DFT results

compound	space group	system	functional	remark	result
alpha-quartz SiO₂	P3₂21	substitutional C impurity at the Si site next to a substitutional Sn impurity at the Si site, charge +1, spin 1/2, about C1 symmetry, nucleus: O with 1 Si at 1.67 Å, with the most spin	PBEsol on HSE06 geometries	-	isotropic ¹⁷O hyperfine constant A_iso -22.2 MHz; A_dip(¹⁷O) (A∥ = A_iso + 2A_dip) -119 MHz; ¹⁷O nuclear quadrupole coupling e²Qq/h -13.7 MHz; Voronoi spin population of the atom 0.824 electrons
monoclinic HfO₂	P2₁/c	substitutional Cu impurity at the Hf site, charge +1, spin 1, about C1 symmetry, nucleus: O with 3 Hf at 2.07 to 2.17 Å and 1 O at 2.30 Å, 4.97 Å from the atom with the most spin	HSE06	a lower, rearranged state exists; the ground state is unsure	isotropic ¹⁷O hyperfine constant A_iso -21.9 MHz; A_dip(¹⁷O) (A∥ = A_iso + 2A_dip) -19.3 MHz; ¹⁷O nuclear quadrupole coupling e²Qq/h -3.07 MHz; EFG asymmetry parameter η 0.36; Voronoi spin population of the atom 0.227 electrons; PAW-sphere s spin population of the atom 0.007 electrons
alpha-Al₂O₃	R-3c	substitutional Mg impurity at the Al site next to the H interstitial, charge -1, spin 1/2, about C3 symmetry, nucleus: O with 3 Al at 1.82 to 1.91 Å and 1 Mg at 1.99 Å, 2.1 Å from the atom with the most spin, mean of 3 alike	DD-PBE0 on HSE06 geometries	this charge is never the stable one	isotropic ¹⁷O hyperfine constant A_iso -33.7 MHz; A_dip(¹⁷O) (A∥ = A_iso + 2A_dip) -8.14 MHz; Voronoi spin population of the atom 0.043 electrons
InGaZnO₄	P2/m	substitutional Al impurity at the Ga site next to a native O interstitial, Ga and Zn ordered in rows, charge +1, spin 1/2, about Cs symmetry, nucleus: O with 1 O at 1.31 Å, 1 Al at 1.95 Å and 1 In at 2.36 Å, part of the defect and with the most spin	r²SCAN on HSE06 geometries	in a test radical the isotropic part was over 25% off the all-electron value	isotropic ¹⁷O hyperfine constant A_iso -57.4 MHz; A_dip(¹⁷O) (A∥ = A_iso + 2A_dip) -76.7 MHz
ZnO	-	substitutional Cu impurity at the Zn site next to a substitutional F impurity at the O site, charge +1, spin 1/2, about Cs symmetry, nucleus: O with 1 Cu at 1.90 Å and 3 Zn at 1.99 to 2.00 Å, 1.9 Å from the atom with the most spin	PBEsol on HSE06 geometries	-	isotropic ¹⁷O hyperfine constant A_iso -33.6 MHz; A_dip(¹⁷O) (A∥ = A_iso + 2A_dip) -22.1 MHz; ¹⁷O nuclear quadrupole coupling e²Qq/h -2.81 MHz; Voronoi spin population of the atom 0.136 electrons